Calculated properties

According to RPBE//r2SCAN+rVV10, the reaction O-InMe2* + NH3 → O-InMe(NH2)* + CH4 (co-reactant's ligand exchange; following O-H* + InMe3 → O-InMe2* + CH4; the grafted In is bonded to one O and one OH of the surface) on hydroxylated (101) surface of α-cristobalite SiO$_2$, 4.9 OH nm⁻², all single silanols (1.63 nm² cell) (remark: r2SCAN+rVV10 missed its lab check on barriers) has an activation barrier relative to the adsorbed state of 1.29 eV, an E$_{TS}$ relative to separated reactants of 0.71 eV and a reverse barrier height with respect to the products in their adsorbed state of 1.21 eV.

At the optB88-vdW//r2SCAN+rVV10 level, the reaction Cu(hfac)2 → Cu(hfac)* + hfac* (Cu(hfac)2 = bis(hexafluoroacetylacetonato)copper) on Cu(111) (clean surface) (1.48 nm² cell) (remark: r2SCAN+rVV10 missed its lab check on barriers; a lower, reacted state exists; the adsorbed molecule has a nearly broken bond) shows an activation energy from the adsorbed state of 0.05 eV.